reaction Cu(iPr-amd)* → Cu(CH3CH(CH2)NC(CH3)NCH(CH3)CH3)* + H* on Al-terminated θ-CuAl2(001) precovered with 5.5 C2H5 per nm², 1.83 nm² cell, iPr-amd: N,N'-diisopropylacetamidinate
functional: rev-vdW-DF2
remark: this method missed its lab check on clean surfaces' barriers; the surface itself rearranges; the layer rearranges into a higher form than its reference, and a lower one may exist; an adsorbed state may be short-lived
activation energy from the adsorbed reactant: 1.94 eV

antiferrodistortive strontium titanium trioxide, platinum substitutional on titanium, charge -1, spin 1/2, about C1 symmetry, nucleus: Pt with 6 O at 2.00 to 2.17 Å, part of the defect and with the most spin
functional: PBEsol on HSE06 geometries
remark: transition-metal guests' couplings missed their lab check; some of the distortion may be the host's own; the orbital term is left out, and may be large
b(¹⁹⁵Pt) (A$_∥$ = a$_{iso}$ + 2b): 224 MHz

Mo2C (space group Pbcn), dissolved Zn, rich limits set by the pure elements or spontaneous vacancies, ignoring other compounds
functional: PBEsol on r2SCAN geometries
remark: the same calculation in r2SCAN missed its lab check
activation energy for Mo-vacancy-mediated diffusion at equilibrium under Mo-rich conditions, referenced to the most stable site: 5.58 eV
equilibrium E$_a$ for Mo-vacancy-assisted diffusion from the ground-state site, C-rich: 5.27 eV

C$_2$H$_5$-precovered (5.0 nm⁻²), Al-terminated Al$_3$Ta(110) with adsorbed TaF$_5$, 1.4 nm² cell
functional: r2SCAN+rVV10//rev-vdW-DF2
remark: a rough estimate, and no saddle; the path's top lies elsewhere
barrier to passage of the molecule through the surface layer, measured from the gas phase: 0.35 eV

reaction Ir(MeCp)(cod)* → Ir(MeCp)* + cod* on Ir(211) precovered with 7.7 O per nm², 1.82 nm² cell, cod: 1,5-cyclooctadiene
functional: harmonic transition-state theory on RPBE//rev-vdW-DF2
remark: DFT didn't follow the whole path; may be too fast, as any rise to the separated fragments isn't counted
log10 of the unblocked reaction probability per gas-surface encounter at 300 °C (no blocking by the layer): -10.5

W on Si sites of the (131) twin boundary in the C54 polymorph of TiSi$_2$, 2.74 solute atoms per nm², with a the shortest axis and c the longest
functional: r²SCAN
shortest tungsten-silicon distance: 2.47 Å
shortest tungsten-titanium distance: 2.76 Å
q$_{Bader}$(W solute): -0.07 e
segregation-induced normal expansion of the grain boundary, relative to the undecorated boundary: 0.13 Å

an O vacancy near the interface of ZrO2/SiO2 on Si(001), 2.3 Å into the amorphous SiO2 from interface 3, the second interface of SiO2 with ZrO2, at a site bonded to 2 Si, Fermi level at the VBM of Si, against O2 molecules
functional: HSE06
remark: one site in one model; not converged with the cell's size; not checked against measurements
formation energy (q = +1): 6.58 eV

elementary step Si$_3$H$_8$* ⟶ SiH$_3$SiH$_2$* + SiH$_3$* on Mo$_3$Si(110) (Si termination) precovered with 3.7 PF$_3$/nm², 1.35 nm² cell
functional: rev-vdW-DF2
remark: this method missed its lab check on clean surfaces' barriers; the layer rearranges into a higher form than its reference, and a lower one may exist
activation energy from the adsorbed reactant: 1.01 eV
reverse activation energy relative to the separately adsorbed products: 1.66 eV
energy of the activated complex relative to the reactant in the gas phase: -0.40 eV
coverage-induced shift of the transition-state energy from its clean-surface value, both relative to the gas phase: 1.30 eV